Compound	System	Functional	Remark	Result
zinc-blende BN	substitutional O on the N site adjacent to substitutional Si on the B site, charge +1, spin 1/2, about Cs symmetry, nucleus: N with 4 B at 1.51 to 1.57 Å, 1.51 Å from the atom with the most spin, mean of 2 alike	DD-PBE0 on HSE06 geometries	this charge is never the stable one	isotropic hyperfine parameter A_iso of ¹⁴N 5.75 MHz; ¹⁴N anisotropic hyperfine constant b (A∥ = a + 2b) 1.75 MHz; CQ(¹⁴N) 0.29 MHz; Voronoi spin population of the atom 0.034 electrons
AlN	substitutional B on the Al site adjacent to a N self-interstitial, charge +2, spin 1/2, about Cs symmetry, nucleus: N with 1 B at 1.47 Å and 3 Al at 1.91 to 2.05 Å, 2.38 Å from the atom with the most spin, mean of 2 alike	r2SCAN on HSE06 geometries	in a test radical the isotropic part was over 25% off the all-electron value	isotropic hyperfine parameter A_iso of ¹⁴N 6.26 MHz; ¹⁴N anisotropic hyperfine constant b (A∥ = a + 2b) 1.90 MHz
GaN	substitutional Li on the Ga site adjacent to the H interstitial, charge 0, spin 1/2, about Cs symmetry, nucleus: N with 3 Ga at 1.94 to 1.98 Å and 1 Li at 2.12 Å, with the most spin	DD-PBE0 on HSE06 geometries	-	isotropic hyperfine parameter A_iso of ¹⁴N 21.8 MHz; ¹⁴N anisotropic hyperfine constant b (A∥ = a + 2b) 33.3 MHz; CQ(¹⁴N) 3.92 MHz; Voronoi spin population of the atom 0.704 electrons